{"compound": "MgAu₃Zn", "space_group": "P2₁/m, no. 11", "method": "r2SCAN", "absorption of a small sphere in water (400 to 700 nm) [μm²/μm³]": 21, "absorption of a small sphere in water (700 to 1350 nm) [μm²/μm³]": 2.2}
{"compound": "LaNi₂SnSb", "space_group": "P4/nmm, no. 129", "method": "r2SCAN", "absorption of a small sphere in water (400 to 700 nm) [μm²/μm³]": 18, "absorption of a small sphere in water (700 to 1350 nm) [μm²/μm³]": 7.3}
{"compound": "Rh₂CuInB", "space_group": "P4/mmm, no. 123", "method": "r2SCAN", "absorption of a small sphere in water (400 to 700 nm) [μm²/μm³]": 16, "absorption of a small sphere in water (700 to 1350 nm) [μm²/μm³]": 6.8}
{"compound": "Sr₃Al₂ZrO₉", "space_group": "P3̄m1, no. 164", "method": "r2SCAN", "absorption of a small sphere in water (400 to 700 nm) [μm²/μm³]": 3.5, "absorption of a small sphere in water (700 to 1350 nm) [μm²/μm³]": 27}
{"compound": "ErCu4Au", "space_group": "F-43m", "method": "r2SCAN", "absorption of a small sphere in water (400 to 700 nm) [μm²/μm³]": 17, "absorption of a small sphere in water (700 to 1350 nm) [μm²/μm³]": 8.9}
{"compound": "Hf₂AgZn₆", "space_group": "P6/mmm, no. 191", "method": "r2SCAN", "absorption of a small sphere in water (400 to 700 nm) [μm²/μm³]": 14, "absorption of a small sphere in water (700 to 1350 nm) [μm²/μm³]": 6.1}
{"compound": "HfCo3B", "space_group": "Pm-3m", "method": "r2SCAN", "absorption of a small sphere in water (400 to 700 nm) [μm²/μm³]": 12, "absorption of a small sphere in water (700 to 1350 nm) [μm²/μm³]": 4.0}
{"compound": "Ni₃InSnS₂", "space_group": "R3̄m, no. 166", "method": "r2SCAN", "absorption of a small sphere in water (400 to 700 nm) [μm²/μm³]": 16, "absorption of a small sphere in water (700 to 1350 nm) [μm²/μm³]": 8.1}
{"compound": "LaAu₄Ga", "space_group": "Cmcm, no. 63", "method": "r2SCAN", "absorption of a small sphere in water (400 to 700 nm) [μm²/μm³]": 25, "absorption of a small sphere in water (700 to 1350 nm) [μm²/μm³]": 3.9}
{"compound": "NbMo2Ge6", "space_group": "C222", "method": "r2SCAN", "absorption of a small sphere in water (400 to 700 nm) [μm²/μm³]": 7.5, "absorption of a small sphere in water (700 to 1350 nm) [μm²/μm³]": 2.4}
{"compound": "Ni₇Sn₂SiP₂", "space_group": "I4/mmm, no. 139", "method": "r2SCAN", "absorption of a small sphere in water (400 to 700 nm) [μm²/μm³]": 16, "absorption of a small sphere in water (700 to 1350 nm) [μm²/μm³]": 3.5}
{"compound": "L12-ordered Pt₃Cu", "method": "r2SCAN", "absorption of a small sphere in water (400 to 700 nm) [μm²/μm³]": 13, "absorption of a small sphere in water (700 to 1350 nm) [μm²/μm³]": 2.2}
{"compound": "Ti₆RhC₄", "space_group": "Cmcm, no. 63", "method": "r2SCAN", "absorption of a small sphere in water (400 to 700 nm) [μm²/μm³]": 13, "absorption of a small sphere in water (700 to 1350 nm) [μm²/μm³]": 5.3}
{"compound": "LiPd2Tl", "space_group": "I4/mmm", "method": "r2SCAN", "absorption of a small sphere in water (400 to 700 nm) [μm²/μm³]": 25, "absorption of a small sphere in water (700 to 1350 nm) [μm²/μm³]": 4.2}
{"compound": "HfZr2Zn6", "space_group": "P6/mmm", "method": "r2SCAN", "absorption of a small sphere in water (400 to 700 nm) [μm²/μm³]": 18, "absorption of a small sphere in water (700 to 1350 nm) [μm²/μm³]": 6.7}
{"compound": "Au₂CuGe", "space_group": "P4/mmm, no. 123", "method": "r2SCAN", "absorption of a small sphere in water (400 to 700 nm) [μm²/μm³]": 14, "absorption of a small sphere in water (700 to 1350 nm) [μm²/μm³]": 3.6}
{"compound": "Cu₅Zn₄", "space_group": "I4/mmm, no. 139", "method": "r2SCAN", "absorption of a small sphere in water (400 to 700 nm) [μm²/μm³]": 21, "absorption of a small sphere in water (700 to 1350 nm) [μm²/μm³]": 0.54}
{"compound": "AgAu₆Bi", "space_group": "P4/mmm, no. 123", "method": "r2SCAN", "absorption of a small sphere in water (400 to 700 nm) [μm²/μm³]": 19, "absorption of a small sphere in water (700 to 1350 nm) [μm²/μm³]": 3.1}
{"compound": "BaRh₆Bi₄", "space_group": "P6̄m2, no. 187", "method": "r2SCAN", "absorption of a small sphere in water (400 to 700 nm) [μm²/μm³]": 16, "absorption of a small sphere in water (700 to 1350 nm) [μm²/μm³]": 4.6}
{"compound": "YRh₂In", "space_group": "P4/mmm, no. 123", "method": "r2SCAN", "absorption of a small sphere in water (400 to 700 nm) [μm²/μm³]": 18, "absorption of a small sphere in water (700 to 1350 nm) [μm²/μm³]": 4.0}
{"compound": "BaAgGa11", "space_group": "C2/m", "method": "r2SCAN", "absorption of a small sphere in water (400 to 700 nm) [μm²/μm³]": 5.9, "absorption of a small sphere in water (700 to 1350 nm) [μm²/μm³]": 1.8}
{"compound": "Mg₆Pd₅Zn", "space_group": "Immm, no. 71", "method": "r2SCAN", "absorption of a small sphere in water (400 to 700 nm) [μm²/μm³]": 29, "absorption of a small sphere in water (700 to 1350 nm) [μm²/μm³]": 1.6}
{"compound": "Ba₂Pd₃CuGe₄", "space_group": "P4̄m2, no. 115", "method": "r2SCAN", "absorption of a small sphere in water (400 to 700 nm) [μm²/μm³]": 31, "absorption of a small sphere in water (700 to 1350 nm) [μm²/μm³]": 5.3}
{"compound": "FePdAu", "space_group": "Cmcm", "method": "r2SCAN", "absorption of a small sphere in water (400 to 700 nm) [μm²/μm³]": 16, "absorption of a small sphere in water (700 to 1350 nm) [μm²/μm³]": 5.3}